La6CoTl2 (Amm2) was studied in r2SCAN+rVV10, where its net magnetic moment μ equals 0.00 μ_B/atom.

Within r²SCAN, La2GaP (Cmcm) is found to have a net magnetic moment μ of 0.00 μ_B/atom.

Within r2SCAN+rVV10, FeIn2S4 (P-3m1) (remark: the magnetic order is undecided) is found to have a net magnetic moment μ of 0.00 μ_B/atom.

Within HSE, CuAl2Se3I (P1) is found to have a net magnetic moment μ of 0.00 μ_B/atom.

Zn2OTe (I-42d) was studied in r²SCAN, where its net magnetic moment μ equals 0.00 μ_B/atom.

Within r²SCAN, monoclinic Li2SnO3 is found to have a net magnetic moment μ of 0.00 μ_B/atom.

Within r2SCAN+rVV10, BaAu2SiS4 (I222) is found to have a net magnetic moment μ of 0.00 μ_B/atom.

dimorphite (As4S3) was studied in r2SCAN+D4, where its net magnetic moment μ equals 0.00 μ_B/atom.

Within r2SCAN+rVV10, SnP2S6 (R3) is found to have a net magnetic moment μ of 0.00 μ_B/atom.

Fe2Ni (Cmcm) was studied in r²SCAN, where its net magnetic moment μ equals 2.19 μ_B/atom.

Within r2SCAN+rVV10, InGeTe (R-3m) is found to have a net magnetic moment μ of 0.00 μ_B/atom.

Within r2SCAN+rVV10, defect chalcopyrite ZnGa2Te4 is found to have a net magnetic moment μ of 0.00 μ_B/atom.